First-principles data

formula, space group, system, functional, remark, result
SiC (silicon carbide), F-43m, "substitutional W on the Si site at the Si-core 90° Shockley partial, Burgers vector 1/6⟨112⟩, line along ⟨110⟩, glide plane (111), core structure: glide set, with the double-period reconstruction, one defect per 12.3 Å of line", HSE06 on r²SCAN geometries, not checked against measurements, "most stable charge state (at the core, Fermi level at mid-gap) 1 e; most stable charge state (in the bulk, Fermi level at mid-gap) 1 e; transition level above the bulk valence band (+2/+1, at the core) 0.74 eV; transition level above the bulk valence band (+1/0, at the core) 1.52 eV; transition level above the bulk valence band (+2/+1, in the bulk) 1.10 eV; transition level above the bulk valence band (+1/0, in the bulk) 1.76 eV"
CoSi2 (cobalt disilicide), Fm-3m, "one excess Ge atom, having taken the site of one Co, which it pushed off", r²SCAN + defect scattering theory, "not checked against measurements; less reliable, as a host atom has left its site; probably only metastable against splitting into two defects", residual resistivity in the dilute limit 16.3 μΩ cm per at.%
ordinary bond between two Si atoms near the boundary between SiO2 and Si0.5Ge0.5(001) epitaxially strained to Si, -, "1.6 Å into the Si0.5Ge0.5 from interface 1, total charge 0, reaction: Si-Si + HCl → Si-Cl + H-Si", HSE06, "one path at one site in one model; more than one step, with one saddle converged; not checked against measurements", energy of the transition state relative to the neutral site alone and HCl in the gas 2.20 eV
single rhodium atom on the (100) face of gold, -, -, PBEsol, "the same calculation in r2SCAN+rVV10 missed its lab check on metal adatoms; the adatom is metastable, as it's lower once it enters or rearranges the surface; functionals disagree on its spin", adsorption energy from the free atom (negative if bound) -4.697 eV
"zinc-blende ZnS(110), with one H2S for each top Zn, a third of them split into SH and H", -, "band of the rock of SH2 bonded to Zn (mixed with the wag of SH2 bonded to Zn; 2 modes per cell) at the reacting site after the step S-H* + SiMe3(NMe2) → S-SiMe3* + HNMe2, 1.2 nm² cell", r²SCAN+rVV10, the product may have lower forms, harmonic wavenumber (intensity-weighted mean) 627 cm-1; harmonic wavenumber with D in place of H 448 cm-1
Ru substituting for Mo at the (211) twin boundary in C11b MoSi2, -, "substituting for Mo 1.6 Å from the boundary plane, one solute atom per 0.85 nm²", r²SCAN, not checked against measurements, segregation energy from a substitutional site in bulk MoSi2 (negative if bound) -0.55 eV
amorphous In-Ga-Zn oxide (In:Ga:Zn = 2:1:2), -, "O atom (bonded to 2 In and 2 Zn; to 1 In and 2 Zn without the defect; 3.95 Å from the defect) at an O vacancy (charge 0; the missing O was bonded to 2 In and 1 Zn; nearest metals In at 1.9 Å, Zn at 2.3 Å, Zn at 2.6 Å, In at 2.7 Å and Zn at 3.2 Å)", HSE06 on r²SCAN geometries, such values missed their lab check; a learned potential made the glass; it may ionize in a larger cell, quadrupole coupling C_Q of ¹⁷O 3.11 MHz
Mg3CdTe4, P-43m, "Pd on Mg's site, an ordered alloy", r²SCAN+rVV10 with HSE06 band edges, such peaks were too low in GaN, emission peak if radiative (hole capture at charge -1) 1.19 eV
rock-salt TaC, Fm-3m, "N migration by the interstitial mechanism, path: the lowest for long-range travel", PBEsol, a rival form or path lies close; it may have changed its form; not checked against measurements, migration barrier at +2% biaxial strain in the (001) plane 1.278 eV
zircon-type ZrSiO4, -, "Zr vacancy complexed with a H interstitial (V_Zr–H_i), charge -1", r²SCAN, -, Bader charge of O (one atom 2.8 Å from the defect's centre) -1.42 e; Bader charge of O (one atom 2.9 Å from the defect's centre) -0.85 e; Bader charge of Si (one atom 3.0 Å from the defect's centre) 3.19 e; Bader charge of Zr (one atom 3.3 Å from the defect's centre) 2.75 e; Bader charge of Si (one atom 3.3 Å from the defect's centre) 3.18 e; Bader charge of O (one atom 3.5 Å from the defect's centre) -1.49 e
"aqueous conversion of [Zr(C7H5O3)(OH)3(H2O)2] (distorted octahedral, singlet, ligand bound by 1 carboxyl O, protonated at phenolic O) to [Zr(C7H5O3)(OH)3(H2O)] (octahedral, singlet, ligand bound by 1 carboxyl O and 1 phenolic O, protonated at carboxyl O)", -, "balanced by liquid water; ligand, in any protonation state: salicylate", PBE0-D3(BJ)/SMD//B3LYP-D4 with no outer waters, not checked against measurements, standard Gibbs energy change at 25 °C 7.6 kJ/mol
clean m-ZrO2(-111), -, "surface Zr atom (bonded to 6 O, and to N of the adsorbate; 0.9 Å below the adsorbate-free surface's top heavy atom; one of 2 alike) beside intact adsorbed SiH(NMe2)3, coverage 0.75 per nm²", r²SCAN ΔSCF on r²SCAN+rVV10 geometries, "its lab check passed, but had no case like this; less sure, as electrons probably drifted into a level that the hole pulls down; less sure for a transition metal in a compound", core-level Zr 3d5/2 binding-energy shift (relative to the substrate's own line) -0.26 eV; final-state (screening) part of the Zr 3d5/2 shift (relative to the substrate's own line) -0.06 eV
ferroelectric orthorhombic hafnium oxide, -, "La-for-Hf substitution complexed with an Y-for-Hf substitution (La_Hf–Y_Hf), in its lowest form at each charge", HSE06, the pair may not be bound; its two charges lie on unlike sites or axes; not checked against measurements, transition level above the valence band top at a hydrostatic volume change of -1.5% (0/-2) 1.131 eV; transition level above the valence band top at a hydrostatic volume change of +1.5% (0/-2) 1.088 eV; transition level above the valence band top at -2% biaxial strain in the (001) plane (0/-2) 1.152 eV; transition level above the valence band top at +2% biaxial strain in the (001) plane (0/-2) 1.049 eV; transition level above the valence band top at -1% strain under uniaxial stress along [100] (0/-2) 1.091 eV; transition level above the valence band top at +1% strain under uniaxial stress along [100] (0/-2) 1.122 eV
ferroelectric orthorhombic (Pca2_1) Hf0.5Zr0.5O2(111) sandwiched between short-circuited Pt(111) electrodes, -, "6 cation planes thick, ordered alloy, fcc Pt strained to fit the film, abrupt single-domain model, polarization counted from cubic fluorite, with Y in place of all the outermost cations and 1/2 O removed for each outermost cation at its top interface, polarized toward the top interface, planes counted from the interface that the polarization points away from", r²SCAN+rVV10, not checked against measurements; an electrode reconstructed, mean cation Bader charge in cation plane 1 2.63 e; mean cation Bader charge in cation plane 2 2.67 e; mean cation Bader charge in cation plane 3 2.67 e; mean cation Bader charge in cation plane 4 2.67 e; mean cation Bader charge in cation plane 5 2.67 e; mean cation Bader charge in cation plane 6 2.14 e
non-crystalline In2O3, -, "O atom (neighbours In at 2.09 Å (which has 6 O), In at 2.12 Å (6 O), In at 2.19 Å (5 O); 3.82 Å from the defect) at interstitial H (charge -1; as H on metal; nearest metals In at 1.9 Å, In at 2.1 Å, In at 2.9 Å, In at 3.3 Å and In at 3.4 Å)", r²SCAN, "not checked against measurements; a learned potential made the glass; usually not the lowest form at this charge; without the cell's charged background, about 0.2 eV higher per unit of positive charge; with the core hole its sign may differ", initial-state O 1s binding-energy shift (relative to its element's mean in the defect-free film) -0.63 eV; initial-state O 1s binding-energy shift (relative to the same atom without the defect) -0.44 eV
wurtzite aluminum nitride, -, "Tc-for-Al substitution (Tc_Al), net spin 1 μB at charge +1 and 0 μB at charge 0", r²SCAN, "from an extrapolated curve; such barriers missed their lab check, and real ones can be far lower", classical capture barrier from the configuration-coordinate curves (hole capture at charge 0) 1.18 eV
a-InGaZnO (In:Ga:Zn = 1:4:1), -, "O atom (bonded to 1 In, 2 Ga and 1 Zn; 2.96 Å from the defect) at an O vacancy holding one H (charge -1; as H on metal; the missing O was bonded to 3 Ga; nearest metals Ga at 1.7 Å, Ga at 1.7 Å, Ga at 1.7 Å, Ga at 3.5 Å and Ga at 3.7 Å)", r²SCAN, "such values missed their lab check; a learned potential made the glass; metals trap two of the electrons, and in HSE06 such forms are almost never as stable as charge +1", quadrupole coupling C_Q of ¹⁷O 2.29 MHz; field-gradient asymmetry η 0.72
AlAs (F-43m) with a substitutional carbon concentration of 1.4×10²¹ cm⁻³ (6.25% of the arsenic sublattice), -, "periodic array of neutral dopants, at the undoped r2SCAN lattice", r²SCAN, the same calculation in HSE06 missed its lab check, change from spin-orbit coupling in the optical effective mass (undoped host with as many holes in rigid bands) 22 %
gaseous WO(NH2), -, name: amidooxotungsten, binary-encounter-Bethe (BEB) theory on G0W0 levels//ωB97X-D3(BJ), not checked against measurements, total electron-impact ionization cross section at 10 eV 0.423 Å²; total electron-impact ionization cross section at 12 eV 1.08 Å²; total electron-impact ionization cross section at 15 eV 2.50 Å²; total electron-impact ionization cross section at 20 eV 4.73 Å²; total electron-impact ionization cross section at 30 eV 7.53 Å²; total electron-impact ionization cross section at 50 eV 9.71 Å²
β-Si3N4(0001) with 6.0 NH2 and 6.0 NH per nm², -, "gain peak (mostly the bend of NH bonded to two Si; the lower in wavenumber of 2 such) in the infrared difference spectrum (after less before, reacting groups only, field normal to the surface, 20 cm-1 line width) of the step Ru(dmbd)(CO)3 → Ru(dmbd)(CO)2* + CO (dmbd = 2,3-dimethylbutadiene), 1.5 nm² cell", r²SCAN+rVV10, not checked against measurements; the product may have lower forms, "infrared intensity gained (per cell, as that of one line of the same height) 13 km/mol"
"Ru(0001), with a quarter layer of O in hcp hollows (2×2)", -, "band of the Pt-C stretch of CH bonded to two C and Pt (mixed with the skeletal bend at CH bonded to two C and Pt; one mode per cell) at the reacting site after the step Pt(MeCp)Me3 → C9H15Pt* + H* (Pt(MeCp)Me3 dissociates at a C-H bond of the ring's methyl), 1.0 nm² cell", r²SCAN+rVV10, the product may have lower forms, mean length of the stretching bonds 2.335 Å; Cartesian force constant between the bond's two atoms (along the bond) 3.4 eV/Å²; share of the named motion in the band 29 %
Ni2Al3, P-3m1, "substrate-free layer, 2.84 nm thick, parallel to the (10-10) plane, 25 atomic layers, both faces Al-terminated, 300 K, current along [0001]", r²SCAN, not checked against measurements, ballistic conductance per width 12.8 G₀/nm; ballistic conductance per cross-sectional area 0.350 ×10¹⁵ S/m²; ratio to the bulk's ballistic conductance per area 0.820; ratio to the bulk's conductivity (at the same constant relaxation time) 0.726
zinc-blende boron nitride, -, "O-for-N substitution complexed with a B vacancy (O_N–V_B), charge -1, spin 1/2, about Cs symmetry, nucleus: N with 3 B at 1.51 to 1.52 Å, with the most spin", HSE06, -, net p spin on the atom (in its PAW sphere) 0.449 electrons
the reaction Ti(C6H6)2(g) + 9 AlH(CH3)2(g) → Al3Ti(s) + 6 Al(CH3)3(g) + 2 C6H6(g) + 9/2 H2(g), -, -, ωB97M(2) with measured sublimation enthalpies and rev-vdW-DF2's formation energy of the solid, the same calculation in ωB97M-V missed its lab check, reaction enthalpy at 298 K -5.32 eV
diamond cubic silicon, Fd-3m, "substitutional Zn dopant complexed with a Co interstitial (Zn_Si–Co_i), charge -1, spin 1, about C3v symmetry", PBEsol on HSE06 geometries, -, net spin on all the Co atoms 1.24 electrons; net spin on all the Si atoms 0.65 electrons; net spin on all the Zn atoms 0.12 electrons
adsorbate-free cubic-phase TaN(100) with structural distortion, -, "surface Ta atom (bonded to 5 N, and to C of the adsorbate; 0.6 Å below the adsorbate-free surface's top heavy atom; one of 3 alike) beside intact adsorbed hexafluorobutadiene, coverage 0.65 per nm²", r²SCAN+rVV10, "the thin slab distorts; the surface is metastable, as it has a lower form; at best metastable, as a reacted form is lower", shortest bond length Ta-N 2.20 Å; longest bond length Ta-N 2.30 Å; bond length Ta-C (to the adsorbate) 2.28 Å
wurtzite gallium nitride, -, "Co-for-Ga substitution (Co_Ga), charge +2, no free-carrier scattering, 1e20 defects/cm³, averaged over directions", PBEsol (partly with r²SCAN force constants) + T-matrix and Boltzmann transport, "the same calculation in r2SCAN missed its lab check on dopants that give free carriers; the change in the bonds probably reaches beyond the atoms calculated; from a small supercell, whose images affect the defect strongly", lattice thermal conductivity at 300 K (with only the defect's mass change) 214 W/(m K)
gas-phase silylation Ir(Me-amd)(CO)2 + Si2H6 → Ir(SiH3)(CO)2 + SiH3N(C(CH3)(NCH3))(CH3), -, "Me-amd: N,N'-dimethylacetamidinate", transition-state theory with Eckart tunneling on PW6B95-D3(BJ)//ωB97X-D3(BJ), not checked against measurements, "log10 of the rate constant in cm³ molecule⁻¹ s⁻¹ (100 °C, high-pressure limit) -21.0; log10 of the rate constant in cm³ molecule⁻¹ s⁻¹ (200 °C, high-pressure limit) -19.8; log10 of the rate constant in cm³ molecule⁻¹ s⁻¹ (300 °C, high-pressure limit) -19.0; log10 of the rate constant in cm³ molecule⁻¹ s⁻¹ (400 °C, high-pressure limit) -18.4"
interstitial H near the interface of orthorhombic Hf0.5Zr0.5O2(100) on amorphous Al2O3, -, "0.2 Å into the orthorhombic Hf0.5Zr0.5O2 from interface 2, bonded to 1 O at charge +1, bonded to 1 Al at charge -1", HSE06, "one site in one model; a metastable level; the H stays a proton, with its electrons on the stack's own atoms; its depth differs with its charge; this method missed its lab check", transition level above valence band of orthorhombic Hf0.5Zr0.5O2 (0/-1) 2.50 eV; transition level below conduction band of orthorhombic Hf0.5Zr0.5O2 (0/-1) 3.07 eV; transition level above valence band of amorphous Al2O3 (0/-1) 2.02 eV; transition level below conduction band of amorphous Al2O3 (0/-1) 3.42 eV
As-on-Si substitutional center near the interface of SiO2 with the polar basal planes of 4H-SiC, -, "2.5 Å into the amorphous SiO2 from interface 2, the C face, (000-1), of 4H-SiC against SiO2, at a site bonded to 1 C + 3 O", r²SCAN, one site in one model; its depth differs with its charge; the same calculation in HSE06 missed its lab check, effective correlation energy U (charge 0) 0.79 eV
amorphous In-Ga oxide (In:Ga = 1:5), -, "Ga atom (with a share of the trapped electrons; neighbours O at 1.82, 1.88 and 1.94 Å; nearest metal Ga at 2.48 Å; 1.45 Å from the defect) at an O vacancy (charge 0; the missing O was bonded to 3 Ga; nearest metals Ga at 1.5 Å, Ga at 1.5 Å, Ga at 3.4 Å, Ga at 3.7 Å and Ga at 3.7 Å)", r²SCAN, not checked against measurements; a learned potential made the glass; includes a lasting rearrangement of the glass; with the core hole its sign may differ, initial-state Ga 1s binding-energy shift (relative to its element's mean in the defect-free film) -0.54 eV; initial-state Ga 1s binding-energy shift (relative to the same atom without the defect) -0.57 eV
β-Ga2O3, C2/m, "Sn on Ga's site next to a vacancy of Ga, charge -1, spin 1/2, on the Ga site with 4 O at a mean 1.84 Å and the Ga site with 4 O at a mean 1.84 Å, about Cs symmetry, nucleus: O with 2 Ga at 1.98 to 1.99 Å, with the most spin", HSE06, this charge is never the stable one, isotropic ¹⁷O hyperfine coupling a -45.8 MHz; axial ¹⁷O hyperfine coupling b (A∥ = a + 2b) -135 MHz; quadrupole coupling eQVzz/h of ¹⁷O -14.7 MHz; field-gradient asymmetry η 0.29; net spin on the atom (in its Voronoi cell) 0.934 electrons; net s spin on the atom (in its PAW sphere) 0.013 electrons